Computed values

| compound | space group | theory | shear modulus [GPa] | Young's modulus [GPa] |
|---|---|---|---|---|
| Co<sub>2</sub>P<sub>3</sub>O<sub>10</sub> | P-1 | r²SCAN+U | 24 | 61 |
| VMo<sub>2</sub>O<sub>6</sub> | P4<sub>2</sub>/mnm | r²SCAN+rVV10 | 123 | 320 |
| SrZn(OH)<sub>4</sub>·H<sub>2</sub>O | P-1 | r²SCAN+rVV10 | 13 | 34 |
| Cs<sub>3</sub>AuSn<sub>4</sub> | Pmmn | r²SCAN | 8 | 19 |
| CuGaSiSe4 | I-4 | r²SCAN | 27 | 68 |
| SrSc<sub>2</sub>S<sub>4</sub> | Pnma | r²SCAN | 43 | 108 |
| BaMn<sub>2</sub>Sb<sub>2</sub> | I4/mmm | r²SCAN | 21 | 53 |
| BaTa2V2O11 | R-3m | r²SCAN | 44 | 114 |
| TiTa2C2 | C2/c | r²SCAN | 105 | 275 |
| dimorphite (As<sub>4</sub>S<sub>3</sub>) | - | r²SCAN+rVV10 | 6 | 16 |
| La<sub>4</sub>IrSe<sub>3</sub> | R-3m | r²SCAN+rVV10 | 33 | 87 |
| Cr<sub>4</sub>ZnGaC<sub>2</sub> | P-6m2 | r²SCAN | 87 | 214 |